When the (100) face of orthorhombic Mg3SSeTe [Imm2] (d_slab = 4.3 Å) is calculated with DFT (PBEsol) (remark: doubtful: the cells may differ in a second way, such as a distortion that only some of them made, so their differences needn't come from the stated change), the surface energy is 0.40 J/m^2.

When the (11-20) face of rhombohedral Pb2SSe [R-3m] (d_slab = 8.6 Å) is calculated with DFT-LDA (remark: doubtful: it includes the strain energy of another functional's geometry), the surface energy is 0.43 J/m^2.

We ran DFT (PBE) on the (11-20) face of wurtzite beryllium selenide (d_slab = 11.0 Å) and found that its surface energy is 0.43 J/m^2.

When the (010) face of monoclinic AlInCu2O4 [C2/m] (d_slab = 7.6 Å) is calculated with MACE-MPA-0+D3(BJ) (machine-learned potential), the surface energy is 1.11 J/m^2.

When the (100) face of tetragonal PbSnSeTe [P4/nmm] (d_slab = 4.4 Å) is calculated with DFT (PBEsol), the surface energy is 0.26 J/m^2.

We ran CHGNet 0.3.0 (machine-learned potential) on the (100) face of tetragonal VTiO4 [I-4m2] (d_slab = 5.6 Å) and found that its surface energy is 0.41 J/m^2.

When the (101) surface of CuO [P42/mmc] (10.1 Å film) is calculated with PET-OMat-S (machine-learned potential), the surface energy is 0.67 J/m^2.

We ran r2SCAN meta-GGA on the (100) face of orthorhombic Mo2W [Fmmm] (d_slab = 4.7 Å) (remark: doubtful: it includes the strain energy of another functional's geometry) and found that its surface energy is 3.89 J/m^2.